Simulation summary

With GGA-PBEsol, we obtain for the band of the symmetric Si-Cl stretch of Cl bonded to Si (one mode per cell) at the reacting site after the step SiH2Cl2(g) → SiHCl2* + H* (at the two atoms of one dimer (bare Ge and bare Ge)) on clean Ge(001)-2×1 (2.6 nm² cell) (remark: not checked against measurements; the product may have lower forms) a per-cell infrared absorption intensity for light polarized normal to the surface of 38 km/mol. Calculations on H absorbed interstitially below the ferromagnetic Ni(111) surface (the most weakly bound atom of an adsorbed layer of 10.5 H atoms/nm² (5 per cell), with the others left on the surface, most stable site 2.15 to 4.3 Å deep) with BEEF-vdW on rescaled rev-vdW-DF2 geometries (remark: the same calculation in rev-vdW-DF2 missed its lab check on pure metals) yield a relative energy vs. surface H of 0.62 eV. Calculations on ZnO (space group P63mc) doped with 1.2×10²¹ cm⁻³ As (2.78% of the Zn sublattice) (periodic array of neutral dopants, at the undoped r2SCAN lattice, site symmetry m, no spin-orbit coupling) with TASK on r2SCAN geometries (remark: not checked against measurements; another form is close in energy, and other methods may prefer it) yield a theoretical average in-gap impurity band energy relative to the VBM of 0.34 eV, a theoretical bottom of the impurity band in the band gap, measured from the valence band maximum of 0.17 eV, a theoretical top of the impurity band in the band gap, measured from the valence band maximum of 0.43 eV, an electron filling of the in-gap dopant band of 100 %, an As-projected weight of the in-gap impurity band of 12 % and a total projected weight of the in-gap impurity states on As's neighbors of 63 %. With rev-vdW-DF2//r2SCAN+rVV10, we obtain for the ligand transfer F* + SOCl2 → Cl* + SOFCl, which hands Cl to a top Zr atom (originally bonded to 5 F and 3 O) on fluorinated (-111) surface of monoclinic ZrO2 with 18.0 F atoms per nm² (1.33 nm² cell) (remark: r2SCAN+rVV10 missed its lab check on barriers; a lower path may exist; other bonds change too; the barrier may be largely the molecule's release from another site; the ligand ends on another atom; the products lie above the transition state; the saddle covers only part of the step; the saddle may be that of another motion; the starting site has a lower form; the surface is metastable, as it has a lower form) an overall barrier including desorption (largest rise from any state to a later one) of 0.95 eV. Calculations on the Ti-B pair (Ti on Mo's site and interstitial B) in Mo (space group Im-3m) (108-site supercell, 1.98 Å apart, sharing 4 host neighbours, B beside 5 Mo) with PBEsol on rescaled r2SCAN geometries (remark: not checked against measurements; the interaction reaches far, so further shells and periodic images may matter) yield an E_b (positive if bound) of 0.079 eV. Calculations on MgZnO2 (Pmc21) with Si on 6.25% of the Zn sites (1.3×10²¹ cm⁻³) (ordered alloy, periodic array of neutral dopants, at the undoped r2SCAN lattice, no spin-orbit coupling) with LAK on r2SCAN geometries (remark: not checked against measurements) yield a n/N_D of 2. With r2SCAN ΔSCF, we obtain for Se on O's site in β-Ga2O3 (space group C2/m) (charge +2, on the O site with 3 Ga at 1.84 to 1.94 Å, atom: Ga with 3 O at 1.80 to 1.84 Å and 1 Se at 2.35 Å, 2.4 Å from the defect) (remark: such values missed their lab check, which had only other elements) a Ga 2p XPS chemical shift vs. the equivalent site in the defect-free crystal of 0.97 eV, a Ga 2p BE shift referenced to the mean over Ga sites in the pristine host of 1.01 eV, an initial-state component of the gallium 2p XPS chemical shift, referenced to the same crystallographic site in the defect-free host of 1.26 eV and a screening contribution to the Ga 2p binding-energy shift with respect to the corresponding site in the pristine crystal of -0.29 eV. Calculations on the band of the rock of CH3 bonded to Si (mixed with the antisymmetric Si-C stretch of CH3 bonded to Si; the 2nd highest in wavenumber of 3 such; 2 modes per cell) at the reacting site before the step O-SiMe3* + Si2Cl6 → O-Si(SiCl3)Cl2* + SiMe3Cl (earlier: SiMe3(NMe2) binds at O-H and loses NMe2 as HNMe2; SiCl3 = trichlorosilyl) on OH-terminated α-cristobalite SiO2(101) with 4.9 single Si-OH groups per nm² (1.6 nm² cell) with r2SCAN+rVV10 (remark: such values missed their lab check in r2SCAN+rVV10) yield a lowest harmonic frequency in the band of 758 cm⁻¹ and a max. harmonic freq. in the band of 768 cm⁻¹. With HSE, we obtain for Bi on La's site in hexagonal La2O3 (space group P-3m1) (charge +1, spin 1/2, about C3v symmetry, nucleus: La with 7 O at 2.35 to 2.71 Å, 2.48 Å from the atom with the most spin, mean of 6 alike) (remark: this charge is never the stable one; the isotropic part lacks core polarization) an eigenvalue of the ¹³⁹La hyperfine interaction tensor with the smallest absolute value of -1.63 MHz, a ¹³⁹La A-tensor principal component (intermediate in magnitude) of -2.02 MHz and a largest-magnitude principal value of the HFC tensor A(¹³⁹La) of 2.25 MHz. With ωB97M-V/SMD//B3LYP-D4, we obtain for the third transition state in the aqueous cleavage of the Si-N bond of Si(NH2)2(OH)-NHSiH3 (a cluster model of silicon nitride) by F⁻ (6 further explicit waters, etchant at 1 mol/L, associative path; at this point: Si-N breaks and H transfer) a Wiberg index of the scissile Si–N bond to the leaving group of 0.31, an intrinsic atomic orbital (IAO) charge on the Si center of 1.79 e and an IAO-derived partial atomic charge on the N being displaced of -0.95 e. Calculations on an O atom (bonded to 1 In and 3 Zn at 1.96 to 2.10 Å) in amorphous indium zinc oxide with an atomic In:Zn ratio of 1:3 (defect-free, quenched sample 5) with LAK on r2SCAN geometries (remark: such values missed their lab check; a learned potential made the glass) yield a NQCC C_Q for ¹⁷O of 3.00 MHz. With HSE, we obtain for the point defect Ag(i) in monoclinic HfO2 (charge 0, spin 1/2, about C1 symmetry, nucleus: O with 4 Hf at 2.11 to 2.32 Å, 2.9 Å from the atom with the most spin) (remark: this charge is never the stable one) a Fermi contact hyperfine coupling a_iso of ¹⁷O of -14.0 MHz, an axial component of the ¹⁷O hyperfine tensor, (A∥ − A_iso)/2 of -7.17 MHz, an e²qQ/h for ¹⁷O of 0.52 MHz, an EFG asymmetry parameter η of 0.38, a Voronoi spin population of the atom of 0.066 electrons and a s-projected spin magnetization within the atom's PAW sphere of 0.002 electrons. Calculations on interstitial C near the interface of nitrided SiO2 on the polar faces of 4H-SiC (1.2 Å into the amorphous SiO2 from interface 1, the Si face, (0001), of 4H-SiC against nitrided SiO2, bonded to 1 C + 1 H at charge +2, bonded to 1 C + 1 H + 2 Si at charge -2, Fermi level at the VBM of 4H-SiC, against graphite) with HSE (remark: one site in one model; the defect moves or rebonds away from this site; not checked against measurements) yield a ΔE_f, charge state +1 of -0.22 eV, a ΔE_f, charge state 0 of 0.66 eV, a ΔE_f, charge state -1 of 3.82 eV and a ΔE_f, charge state -2 of 6.91 eV. With optB88-vdW//rev-vdW-DF2, we obtain for the reaction Ru(EtCp)* → Ru* + (EtCp)* on Al/Ru-terminated RuAl(110) (remark: this method puts whole depositions too far uphill) a reaction energy with each species adsorbed separately of 1.06 eV. With ωB97X-D3(BJ), we obtain for the gas-phase reaction Hf(MeCp)2(CH3)2 + SiH3OSiOSiH3 → Hf(Si(CH3)(OSiH3)2)(MeCp)2(CH3) (second reactant: a molecular model of a twofold Si, which is a silylene; surface modeled: silica) a d(Hf–C) of the broken bond in the product of 3.88 Å, a Hf–C Mayer bond order in the product (broken bond) of 0.00, a d(Hf–Si) of the new bond in the product of 2.70 Å, a Mayer bond order of the new Hf-Si bond in the product of 0.84, a d(Si–C) of the new bond in the product of 1.88 Å and a Mayer bond order of the new Si-C bond in the product of 1.17. Calculations on C bound to the Ta vacancy in hexagonal tantalum nitride Ta5N6 (space group #193) (the lowest of the inequivalent Ta sites, C next to 1 N, host N/Ta displaced off the lattice sites) with r²SCAN (remark: the real crystal is probably full of vacancies, unlike this ideal one) yield a smallest ħω of the three localized C modes in a rigid host lattice of 67 meV, an intermediate ħω of the three localized C modes in a rigid host lattice of 89 meV and an energy of the highest of the three local vibrational modes of C in a frozen host lattice of 124 meV.